Crystal; Symmetry; System; Functional; Result
orthorhombic Ti2SiGe; Pmmm; Ga_Ge center, 1 in every 8 substituted; GGA-PBEsol; "lattice constant a 3.644 Å; lattice constant b 3.782 Å; lattice constant c 4.300 Å; mean distance from the doped site to its 12 nearest neighbours 2.754 Å; change in volume per atom -0.361 %"
perovskite potassium zinc fluoride; -; Ga_Zn center, Ga doping level: 25%; r²SCAN; "lattice constant a 4.093 Å; mean distance from the doped site to its 6 nearest neighbours 2.059 Å; change in volume per atom 3.229 %"